DFT-r2SCAN gives a Zn atom (bonded to 5 O; 2.00 Å from the defect) at an O vacancy with one H 4.3 Å away (charge -1; as H on metal; the missing O was bonded to 2 In and 2 Zn; the metals nearest to the vacant site are In at 1.7 Å, Zn at 1.9 Å, Zn at 2.0 Å, Zn at 2.6 Å and Zn at 3.3 Å) in non-crystalline In–Ga–Zn oxide with [In]:[Ga]:[Zn] = 1:1:2 (remark: such values missed their lab check; a learned potential made the glass; it may ionize in a larger cell; metals trap two of the electrons, and in HSE06 such forms are almost never as stable as charge +1; includes a lasting rearrangement of the glass) an electric quadrupole interaction constant C_Q(⁶⁷Zn) of -14.7 MHz and an EFG asymmetry parameter η of 0.84.
r2SCAN+rVV10 gives the band of the skeletal bend at N bonded to two C and Hf (mixed with the symmetric N-C stretch of CH2 bonded to C and N; rock of CH3 bonded to C; the highest in wavenumber of 3 such; one mode per cell) at the reacting site after the step Si-H* + Hf(NEt2)4 → Si-Hf(NEt2)3* + HNEt2 on dimerized Si(100) slab (2×1 reconstruction, one terminal H per dimer atom) (1.2 nm² cell) (remark: the product may have lower forms) a weight of the assigned motion in the band of 21 %.
HSE06 ΔSCF on r2SCAN+rVV10 geometries gives an O atom (in a molecule with no bond to the surface; bonded to H and C; accepting an H bond from O, donating an H bond to O) of intact adsorbed iPrOH on alpha-quartz SiO2(0001) bearing 9.7 geminal silanol groups per square nanometer (coverage 0.70 per nm²) (remark: its lab check passed, but had no case like this) a BE(O 1s) relative to E_vac of the surface prior to adsorption (single-line experimental calibration) of 538.21 eV and a ΔBE(O 1s) vs. the substrate peak of 0.23 eV.
r2SCAN-D4/SMD//B3LYP-D4 with no outer waters predicts that the formation of [Ru(C2H3O2)2(H2O)4] from [Ru(C2H3O2)(H2O)5]⁺ and C2H3O2⁻ in aqueous solution with loss of H2O (ligand, in any protonation state: acetate) (remark: the same calculation in ωB97M-V/SMD missed its lab check; the method's mean absolute error on like measurements is 10.1 log units) has a log₁₀ K_bind (25 °C) of 10.3.
r2SCAN-D4//ωB97X-D3(BJ) gives the gas-phase dissociative ionization e⁻ + CoCp(PMe3) → CoCp + PMe3⁺ + 2 e⁻ (remark: not checked against measurements) a thermochemical threshold at 0 K of 9.82 eV.
ωB97M-V//ωB97X-D3(BJ) gives gaseous PCl2(NiPr2) (name: dichloro(diisopropylamino)phosphine) (remark: not checked against measurements) an ionisation energy (vertical) of 8.85 eV, an adiabatic electron affinity EA_ad of 0.77 eV and a first VDE of the corresponding monoanion of 3.19 eV.
transition-state theory on r2SCAN+rVV10 gives the reaction O-AlMeCl* + H2O2 → O-AlCl(OMe)* + H2O (oxidant's insertion; following O-H* + AlMe2Cl → O-AlMeCl* + CH4; the grafted Al is bonded to one O and two OH of the surface) on hydroxylated α-Al2O3(0001), with 15.3 bridging OH per nm² (1.37 nm² cell) (remark: not checked against measurements; a structure isn't fully relaxed) a log10 of the gas-surface reaction rate per available site (s⁻¹) at a reactant partial pressure of 1 Torr and 100 °C of 4.9, a log10 of the gas-surface reaction rate per available site (s⁻¹) at a reactant partial pressure of 1 Torr and 200 °C of 3.9, a log10 of the gas-surface reaction rate per available site (s⁻¹) at a reactant partial pressure of 1 Torr and 300 °C of 3.4, a log10 of the gas-surface reaction rate per available site (s⁻¹) at a reactant partial pressure of 1 Torr and 400 °C of 3.0, a log10(k/s⁻¹) from the adsorbed state at 100 °C of 6.1 and a log10(k/s⁻¹) from the adsorbed state at 200 °C of 7.5.
r2SCAN+rVV10 predicts that the etch step (*Ge)SiCl3 + Cl(g) → *Ge• + SiCl4(g) (Cl• breaking the last Si-Ge back bond, from the Si side; once the site has reacted with 2 Cl2) on Si0.5Ge0.5(100)-(2×1) with one Cl per dimer atom (at a site where one Si atom starts bonded to Cl at 2.07, Cl at 2.07, Cl at 2.09, Cl at 2.68, Ge at 2.55 Å, 1.22 nm² cell) (remark: not checked against measurements; includes the strain of a crowded layer; one random arrangement of the alloy; other bonds change too) has an energy of the desorbed gaseous product relative to its adsorbed state of 0.32 eV.
PBE0-D3(BJ)/SMD//B3LYP-D4 with no outer waters gives the aqueous conversion of [WO(H3SiO4)(OH)2(H2O)2] (distorted octahedral, doublet, ligand bound by 1 O, protonated at O ×3) to [WO(H3SiO4)(OH)2(H2O)] (trigonal bipyramidal, doublet, ligand bound by 1 O, protonated at O ×3) (balanced by liquid water; ligand, in any protonation state: silicate) (remark: not checked against measurements) a standard ΔG at 25 °C of -12.7 kJ/mol.
PBE0-D3(BJ)//ωB97X-D3(BJ) gives the gas-phase dissociation Ti(SiH3)(NMe2)3 → Ti(NMe2)3 + SiH3 (remark: not checked against measurements) a BDE at 0 K of 2.42 eV.
LAK on r2SCAN geometries gives an O atom (bonded to 1 In and 2 Ga; 2.48 Å from the defect) at an O vacancy with two H 3.5 and 4.1 Å away (charge 0; as two H on metals; the missing O was bonded to 1 In and 2 Ga; the metals nearest to the vacant site are Ga at 2.0 Å, In at 2.0 Å, Ga at 2.3 Å, In at 3.0 Å and In at 3.5 Å) in amorphous indium gallium oxide with an atomic In:Ga ratio of 1:2 (remark: such values missed their lab check; a learned potential made the glass) a ¹⁷O C_Q of 4.82 MHz.
ωB97X-D3(BJ) gives the reactant complex of the gas-phase protolysis HfF4 + CH3SH → Hf(CH3S)F3 + HF (singlet) an interatomic distance R(Hf-F) for the bond cleaved during the reaction of 1.92 Å, a MBO of the Hf–F bond that breaks in the reaction of 0.92, an interatomic distance R(H-S) for the bond cleaved during the reaction of 1.34 Å, a MBO of the H–S bond that breaks in the reaction of 0.95, a separation of the hafnium and sulfur atoms between which the reaction forms a bond of 2.80 Å and a Mayer bond order of the new Hf–S bond made by the reaction of 0.37.
RPBE//rev-vdW-DF2 gives the CH3CH(CH2)CH3-covered Al/Cu-terminated θ-CuAl2(101) surface (1.41 nm² cell) (remark: not checked against measurements; at best metastable in rev-vdW-DF2; may be far too high, as forms that rebuild the surface were set aside) an E_form per adsorbate (mean, 7.1 nm⁻², reference states CH4(g), H2(g)) of 6.04 eV.
rev-vdW-DF2 on r2SCAN+rVV10 geometries predicts that the reaction Zn-O + HBr → Zn-Br + H-O of one molecule with one Zn-O bond in InGaZnO4 in non-crystalline form (at one 1.92 Å bond picked for a low transition state, with the attacked Zn bonded to 4 O, and the leaving O to 2 Ga and 1 Zn at angles of 122° and 123° to the bond) (remark: the same calculation in r2SCAN+rVV10 missed its lab check on reaction energies; a learned potential made the glass; other bonds change too; the search is unsure in glasses with a metal; the molecule falls apart with no barrier; the attacked bond doesn't fully break; includes a lasting rearrangement of the glass) has an energy of the product minus that of the free molecule plus the empty glass of 0.01 eV.
r2SCAN on r2SCAN+rVV10 geometries gives the reaction La-O + CH3OH → La-OCH3 + H-O of one molecule with one La-O bond in amorphous LaAlO3 (mean over 3 typical bonds) (remark: barely checked against measurements; a learned potential made the glass; probably about 0.2 eV too low, to judge by coupled cluster on molecules; the search is unsure in glasses with a metal; many such bonds gave no path; at some sites the attacked bond doesn't fully break; a higher saddle may lie on the way; at some sites it includes a lasting rearrangement of the glass) a TS energy (relative to the isolated molecule and bare glass) of 2.73 eV.
DFT-r2SCAN predicts that interstitial H near the Si(001)/Si3N4 interface (0.4 Å into the amorphous Si3N4 from interface 1, bonded to 1 N at charge +1, bonded to 1 Si at charge -1, Fermi level at the VBM of Si, against H2 molecules) (remark: one site in one model; its rebonding leaves an atom further out short of a bond; not checked against measurements) has a defect formation energy in charge state 0 of 1.20 eV.